DFT results

With r2SCAN+rVV10, we obtain for SiCl4 adsorbed on Si(100)-(2×1), with one Br on each dimer atom (coverage 0.85 per nm², intact) a shortest nonbonded Cl···Br distance between adsorbate Cl and surface Br of 3.69 Å and a largest Si-Cl bond length change upon adsorption of 0.004 Å.